| Formula | Case | Functional | Remark | Reaction energy (each species adsorbed separately) [eV] |
|---|---|---|---|---|
| loss of one H atom from adsorbed CH₃CH₂I to the Ir(111) surface, leaving CH₃CHI* and H*, at a CO precoverage of 7.8 per nm² | surface cell area 1.03 nm² | RPBE//rev-vdW-DF2 | not checked against measurements; the layer rearranges into a higher form than its reference, and a lower one may exist; an adsorbed state may be short-lived | 1.29 |